Simulation summary

Q: What does PET-MAD-S 1.6 (machine-learned potential) give for the Sr-Ru-Ga compound Sr2RuGa (R3m, No. 160) (+1.5% equibiaxial strain in (0001)) (remark: without LO-TO splitting)?
A: The highest-frequency Γ mode without LO–TO splitting is 214 cm^-1.

Task: estimate the rev-vdW-DF2 result for In2Al2PAs3 (P-4m2) (+1% biaxial strain in the (110) plane) (remark: without LO-TO splitting).
Answer: highest-frequency Γ mode without LO–TO splitting 361 cm^-1

Task: estimate the MS2 result for the Mg-Ta-Ir-Zn compound MgTaIrZn (F-43m, No. 216) (remark: doubtful: the gap is so narrow that the bands may be crossed or inverted).
Answer: calculated band gap 0.04 eV

Q: What does PET-OMat-S (machine-learned potential) give for SnSi6C (Pm, No. 6) (-2.25% biaxial (100) strain at constant perpendicular cell length)?
A: The lowest ω_opt(Γ) (< 0 if imaginary) is 58.52 cm^-1.